Computed values

HfTi2N2 (space group Immm), (100) surface, 7.7 Å film
functional: r2SCAN
density of states within about 0.2 eV of the Fermi energy: 0.806 states/eV per atom

tetragonal GaPt₂SrGe (space group #129), (100) surface, 4.3 Å thick film
functional: TM
remark: doubtful
density of states within about 0.2 eV of the Fermi energy: 0.450 states/eV per atom

tetragonal NiCr₄V₅ (space group #123)
functional: HSEsol
density of states within about 0.2 eV of the Fermi energy: 0.585 states/eV per atom

Ba2MgAu (space group R3m), (11-20) surface, 9.5 Å film
functional: HSE06
density of states within about 0.2 eV of the Fermi energy: 0.748 states/eV per atom

TiZn3, (0001) film, about 8 Å thick
functional: rev-vdW-DF2
density of states within about 0.2 eV of the Fermi energy: 0.884 states/eV per atom

monoclinic Zn₄PdPt (space group #12), (110) surface, 13.4 Å thick film
functional: HSE06
density of states within about 0.2 eV of the Fermi energy: 0.263 states/eV per atom

orthorhombic Pt₅Rh (space group #65), (100) surface, 5.8 Å thick film
functional: HSE06
remark: doubtful
density of states within about 0.2 eV of the Fermi energy: 0.931 states/eV per atom

orthorhombic LaTiO3 (space group Pnma), (100) surface, 8.4 Å film
functional: HISS
density of states within about 0.2 eV of the Fermi energy: 0.344 states/eV per atom